Simulation summary

2H-MoS2 (P63/mmc), F on S's site | r2SCAN+rVV10 with HSE06 band edges (remark: such peaks were too low in GaN; this method missed its lab check on levels) | emission peak if radiative (electron capture at charge +1): 0.45 eV
aluminum (Al), $\mathrm{B_{i}}$ center, minimum-energy geometry along the jump path | DFT (PBEsol) (remark: this method missed its lab check) | isotropic principal value of the elastic dipole (positive if it expands the crystal): 5.3 eV
amorphous In-Ga-Zn oxide (In:Ga:Zn = 1:4:1), O atom (bonded to 1 In and 2 Ga; 2.58 Å from the defect) at an O vacancy (charge 0; the missing O was bonded to 1 In and 2 Ga; nearest metals In at 1.1 Å, Ga at 1.5 Å, Ga at 3.2 Å, Ga at 3.3 Å and Ga at 3.4 Å) | LAK on r2SCAN geometries (remark: such values missed their lab check; a learned potential made the glass; includes a lasting rearrangement of the glass) | quadrupole coupling C_Q of ¹⁷O: 3.21 MHz
4H-silicon carbide (P6$_3$mc, #186), $\mathrm{Ni_{C}}$ center, 4H structure, k site of the C sublattice, charge state 0, n$_{def}$ = 1e20 cm⁻³ | r2SCAN + T-matrix and Boltzmann transport (remark: this method missed its lab check) | mean phonon-defect scattering rate from the mass change alone (2 THz): 0.22 ns⁻¹ | mean phonon-defect scattering rate from the mass change alone (3 THz): 1.3 ns⁻¹ | mean phonon-defect scattering rate from the mass change alone (4 THz): 5.6 ns⁻¹ | mean phonon-defect scattering rate from the mass change alone (6 THz): 76 ns⁻¹ | mean phonon-defect scattering rate from the mass change alone (8 THz): 130 ns⁻¹ | mean phonon-defect scattering rate from the mass change alone (12 THz): 53 ns⁻¹
an O vacancy holding two H in amorphous InGaZnO4, mean over sites | DD-PBE0 (remark: a learned potential made the glass; not checked against measurements; some of its traps are shallow in r2SCAN, and may ionise in a larger cell) | transition level below conduction band (+2/0): -0.17 eV | transition level below conduction band (+2/0, after any downhill hop at each charge): -0.10 eV
beta-Si3N4 (P63/m), As on Si's site, charge 0, spin 1/2, about Cs symmetry, nucleus: Si with 4 N at 1.72 to 1.74 Å, 5.87 Å from the atom with the most spin, mean of 2 alike | DD-PBE0 on HSE06 geometries (remark: this charge is never the stable one; the isotropic part lacks core polarization) | isotropic ²⁹Si hyperfine coupling a: -10.3 MHz | axial ²⁹Si hyperfine coupling b (A∥ = a + 2b): -0.65 MHz
methylated a-SiO$_2$ (SiOCH model) with 2.8 Si-CH$_3$ and 1.4 OH per nm², reaction O-H* + Ru(EtCp)(NC4H4) → O-Ru(EtCp)* + pyrrole (Ru(EtCp)(NC4H4) = (ethylcyclopentadienyl)(pyrrolyl)ruthenium), simulation cell cross-section 1.45 nm² | rev-vdW-DF2//r2SCAN+rVV10 (remark: not checked against measurements; one patch of a glass that a learned potential made; the slab may have a lower form) | reaction energy (from the separated reactants to the adsorbed products): -0.20 eV | reaction energy (from the separated reactants to the separated products): 0.98 eV | desorption energy of the gaseous product: 1.18 eV
layer of adsorbed CH on Si-terminated hexagonal MoSi$_2$(10$\bar{1}$1), cell cross-section 1.07 nm^2 | RPBE//rev-vdW-DF2 (remark: not checked against measurements; at best metastable in rev-vdW-DF2; lies above a mixture of thinner and denser layers in rev-vdW-DF2) | mean formation energy per adsorbate (11.2 per nm², against CH4(g) and H2(g)): 1.86 eV
CF$_3$CF + H⁺ + 2e⁻ channel in the electron ionization of gas-phase CF$_3$CHF, parent molecule: 1,2,2,2-tetrafluoroethyl radical | ωB97M-V//ωB97X-D3(BJ) (remark: not checked against measurements) | thermochemical threshold energy at 0 K: 17.50 eV
the reaction cyclo[C(CH2CH3)(SiCl2)CHCHCHCH]* → (EtCp)* + SiCl2* on Si-terminated CoSi2(111) | harmonic transition-state theory on rev-vdW-DF2 (remark: this method missed its lab check on barriers) | log10 of the forward rate constant in s⁻¹ (200 °C): 6.1 | log10 of the forward rate constant in s⁻¹ (300 °C): 7.5 | log10 of the forward rate constant in s⁻¹ (400 °C): 8.5 | log10 of the backward rate constant in s⁻¹ (300 °C, per site at unit coverages): 4.0
cubic (B1) GaN with 18.8% Zn on the cation sublattice and 6.25% compensating vacancies on the N sublattice, σ = 0, single SQS configuration, Ga$_{39}$Zn$_9$N$_{45}$ | DFT (LDA) (remark: not checked against measurements) | lattice constant a: 4.223 Å
gaseous cyclo[C(CH2)CHCHCHCH], p = 10 Pa, p(N$_2$) = 100 Pa | unimolecular rate theory on ωB97M-V//PBE0-D3(BJ) (remark: this method missed its lab check on main-group rates; faster routes may be missing) | log10 of an upper bound on the total one-step unimolecular decomposition rate in s⁻¹ (100 °C): -48.6 | log10 of an upper bound on the total one-step unimolecular decomposition rate in s⁻¹ (200 °C): -34.6 | log10 of an upper bound on the total one-step unimolecular decomposition rate in s⁻¹ (300 °C): -25.5 | log10 of an upper bound on the total one-step unimolecular decomposition rate in s⁻¹ (400 °C): -19.1
SiO$_2$/Si$_{0.75}$Ge$_{0.25}$(001) strained to Si, Si atom (bonded to 1 H at 1.53 Å, 2 O at 1.67 to 1.68 Å and 2 Si at 2.37 to 2.58 Å; bonded to the added H; 0.4 Å into the Si0.75Ge0.25 from the interface) at interstitial H (charge -1; 0.7 Å into the amorphous SiO2 from the interface) in a stack | HSE06 ΔSCF (remark: atoms' shifts narrowly missed their lab check; one small model of the interface; the alloy is an ordered stand-in; the frozen core made Si's shifts 12% too large in test molecules) | core-level Si 2p binding-energy shift (relative to the mean line inside the Si0.75Ge0.25 without the defect): 0.96 eV
Si–N bond-breaking reaction between HF and Si(NHSiH$_3$)$_2$F-NHSiH$_3$ (silicon nitride in the cluster approximation) under aqueous conditions, 3 additional explicit water molecules, 1 M etchant, associative mechanism | PBE0-D3(BJ)/SMD//B3LYP-D4 (remark: this method missed its lab check; ωB97M-V's Si-N barriers are far below those from measured etch rates) | Gibbs energy barrier at 25 °C (largest rise from the reactants or any minimum reached first): 51.3 kJ/mol | log10 of the Eyring rate per bond in s⁻¹ (25 °C, 1 mol/L of etchant): 3.8
PtCd (P4/mmm) | r2SCAN + SOC + Boltzmann transport (remark: the same calculation in r2SCAN missed its lab check) | electron mean free path at 295 K, as ρλ over the phonon-limited resistivity (along a): 25.7 nm | electron mean free path at 295 K, as ρλ over the phonon-limited resistivity (along c): 30.9 nm | current-weighted electron mean free path at 295 K (along a): 28.2 nm | current-weighted electron mean free path at 295 K (along c): 32.1 nm
cubic diamond (carbon), $\mathrm{Ce_{C}}$ center | DD-RSH-CAM | distance from the Ce atom to its nearest neighbour, C (charge -1): 2.00 Å | displacement of the Ce atom from the lattice site (charge -1): 0.06 Å
Ru(CH$_2$CHCHCH$_2$)(CO)$_3$* dissociation into Ru(CH$_2$CHCHCH$_2$)(CO)$_2$* and CO* on Ru(0001) | r2SCAN+rVV10//rev-vdW-DF2 (remark: this method puts whole depositions too far uphill) | reaction energy (each species adsorbed separately): 0.19 eV
amorphous In-Zn oxide (In:Zn = 1:2), In atom (bonded to 5 O; 2.93 Å from the defect) at interstitial H (charge +1; as a hydroxyl; nearest metals Zn at 2.3 Å, In at 2.6 Å, In at 2.8 Å, In at 2.9 Å and Zn at 3.2 Å) | DFT (r2SCAN) (remark: such values missed their lab check, which had only other elements; a learned potential made the glass) | quadrupole coupling C_Q of ¹¹⁵In: -82 MHz | field-gradient asymmetry η: 0.86
Rh$_2$Si (Pnma, #62), Rh excess of 0.2 at.% | PBEsol + transition-state theory with r2SCAN vibrations (remark: the same calculation in r2SCAN missed its lab check on diffusion in compounds; a lower path may exist) | Arrhenius activation energy at 300 °C of the net-transport (not tracer) diffusivity of Si (along c): 3.68 eV | log10 of the net-transport (not tracer) diffusivity of Si in cm²/s at 100 °C (along c): -51.8 | log10 of the net-transport (not tracer) diffusivity of Si in cm²/s at 300 °C (along c): -34.8 | log10 of the net-transport (not tracer) diffusivity of Si in cm²/s at 400 °C (along c): -29.9
cleavage of Rh(CH$_2$CHCH)(CO)$_2$* into Rh(CO)$_2$* and CH$_2$CHCH* on MnP-type RhSi(011) terminated by Si (axis convention b < a < c) | harmonic transition-state theory on optB88-vdW//rev-vdW-DF2 (remark: the same calculation in rev-vdW-DF2 missed its lab check on barriers) | log10 of the forward rate constant in s⁻¹ (200 °C): 13.0 | log10 of the forward rate constant in s⁻¹ (300 °C): 13.1 | log10 of the forward rate constant in s⁻¹ (400 °C): 13.1 | log10 of the backward rate constant in s⁻¹ (300 °C, per site at unit coverages): 8.7
gas-phase dissociative electron attachment e⁻ + PhPO3H2 → C6H6O2P⁻ (SMILES O=[P](O)c1ccccc1) + OH, parent molecule: phenylphosphonic acid | r2SCAN-D4//ωB97X-D3(BJ) (remark: not checked against measurements) | thermochemical threshold energy at 0 K: 2.90 eV
gaseous BaS, name: barium monosulfide | binary-encounter-Bethe (BEB) theory on Hartree-Fock orbitals with an ωB97M-V threshold (remark: not checked against measurements; too low, as an outer core shell is left out) | total electron-impact ionization cross section at 8 eV: 2.59 Å² | total electron-impact ionization cross section at 10 eV: 5.68 Å² | total electron-impact ionization cross section at 12 eV: 8.07 Å² | total electron-impact ionization cross section at 15 eV: 10.5 Å² | total electron-impact ionization cross section at 20 eV: 12.9 Å² | total electron-impact ionization cross section at 30 eV: 14.6 Å²
the aqueous oxidation of the Si-Si bond of SiH(GeH3)2-SiH3 (a cluster model of SiGe) by H2O2, 3 further explicit waters, etchant at 1 mol/L, an alternative to the lowest path found, multistep oxidation | PBE0-D3(BJ)/SMD//B3LYP-D4 (remark: this method missed its lab check) | Gibbs energy barrier at 25 °C (largest rise from the reactants or any minimum reached first): 120.2 kJ/mol
monoclinic hafnium oxide (P2$_1$/c, #14), $\mathrm{N_{O}}$–$\mathrm{Va_{O}}$, charge state +1, at two O sites coordinated by 3 Hf at 2.04–2.14 Å and 4 Hf at 2.14–2.25 Å, respectively | DFT (r2SCAN) | Bader charge of Hf (mean over 2 atoms 1.9 Å from the defect's centre): 2.55 e | Bader charge of O (one atom 2.6 Å from the defect's centre): -1.35 e | Bader charge of O (one atom 2.7 Å from the defect's centre): -1.31 e | Bader charge of Hf (one atom 2.7 Å from the defect's centre): 2.63 e | Bader charge of O (one atom 2.8 Å from the defect's centre): -1.35 e | Bader charge of O (mean over 2 atoms 2.9 Å from the defect's centre): -1.32 e
the intermediate in the aqueous cleavage of the Ge-H bond of Ge(GeH3)2F-H (a cluster model of germanium) by HF, 3 further explicit waters, etchant at 1 mol/L, associative path; at this point: adduct | B3LYP-D4/C-PCM | Ge-H distance (bond to the leaving group): 1.539 Å
vacant O site near the boundary between non-crystalline Al$_2$O$_3$ and non-crystalline In$_3$GaZn$_2$O$_8$, site with 3 In and 1 Zn neighbors in amorphous In$_3$GaZn$_2$O$_8$, 5.4 Å away from interface 1, electron chemical potential at the a-In$_3$GaZn$_2$O$_8$ VBM, with respect to O$_2$ molecules | DFT (r2SCAN) (remark: one site in one model; a nearby site is lower; a lower state of another sort isn't counted; a lower structure may be missing; not checked against measurements) | formation energy (charge +2): 0.67 eV
Fe/1H-MoSe$_2$ monolayer with one upper-face Se monovacancy (one Fe atom, no substrate) | rev-vdW-DF2 on r2SCAN+rVV10 geometries (remark: the same calculation in r2SCAN+rVV10 missed its lab check) | binding energy (at its deepest site, against the free atom, positive if bound): 3.77 eV | energy relative to the free atom (at the transition state for passing through): -1.09 eV | energy relative to an adatom on the pristine sheet (at its deepest site): -1.91 eV | energy relative to an adatom on the pristine sheet (at the transition state for passing through): 0.76 eV
isolated Kr⁰–La⁰ atom pair, lowest electronic state found, head-on collision, vs. center-of-mass energy | scalar-relativistic CCSD(T) (remark: not checked against measurements) | distance of closest approach (at 3000 eV): 0.4915 Å
gas-phase reaction WOF → WF + O | PBE0-D3(BJ) (remark: not checked against measurements) | reaction enthalpy at 298 K: 722.6 kJ/mol | reaction entropy at 298 K and 1 bar: 119 J/(mol K)
Zn in place of one Ni atom 1.7 Å below the Ni/Si-terminated NiSi(111) surface, axes b < a < c | rev-vdW-DF2 (remark: metastable, as the impurity lies lower away from the site) | height of Zn above the clean surface's top atoms: -1.57 Å | displacement of Zn from the lattice site: 0.19 Å | distance from Zn to the nearest Si: 2.38 Å | distance from Zn to the nearest Ni: 2.55 Å | Bader charge of Zn: 0.06 e | largest displacement of a host atom: 0.37 Å
Si (001) (2×1 phase, H-capped elsewhere), band of the Si-Cl stretch of Cl bonded to Si (mixed with the motion of the slab's own bonds; one mode per cell) at the reacting site after the step BCl3(g) → BCl2* + Cl* (at the two atoms of one dimer (bare Si and bare Si)), supercell cross-section 2.4 nm² | r2SCAN+rVV10 (remark: the product may have lower forms) | mean length of the stretching bonds: 2.082 Å | Cartesian force constant between the bond's two atoms (along the bond): 13.2 eV/Å²
perovskite compound BaZrO$_3$, I4/mcm phase, (001) film, biaxial strain of -1%, a ≤ b in pseudocubic notation | DFT (LDA) (remark: not checked against measurements) | lattice constant a: 4.104 Å | lattice constant b: 4.104 Å | lattice constant c: 4.184 Å | volume per formula unit: 70.47 Å³ | mean bond angle at the anions that join octahedra: 170.2 degrees